BiOS (I4/mmm) by r²SCAN+rVV10 => magnetic moment 0.00 μB per atom
(010) vanadium monoxide surface (Pmmn) by r²SCAN+U => ionization energy 2.13 eV